Simulation summary

β-Li$_{3}$PO$_{4}$ (-1% uniaxial strain parallel to [100]) was studied in GGA-PBEsol, where its low-frequency dielectric constant equals 5.

Within GGA-PBEsol, HfNiCuAl in P$\bar{3}$m1, #164 is found to have a density of states N(E) averaged over approximately E$_{F}$ ± 0.2 eV of 0.473 states/eV per atom.

Within GGA-PBEsol, CuMo$_{8}$ in I4/mmm, #139 is found to have a density of states N(E) averaged over approximately E$_{F}$ ± 0.2 eV of 0.787 states/eV per atom, an arithmetic mean of the Voigt and Reuss shear moduli of 86.82 GPa, a polycrystalline Young's modulus (Hill) of 234.2 GPa, a stiffness matrix element C11 of 347.2 GPa, a stiffness matrix element C12 of 230.2 GPa and a stiffness matrix element C13 of 186.2 GPa.

As$_{4}$N$_{6}$O in Pnnm, #58 (with the lattice vectors of P$_{4}$N$_{6}$O) was studied in r²SCAN, where its calculated lowest direct bandgap equals 2.728 eV.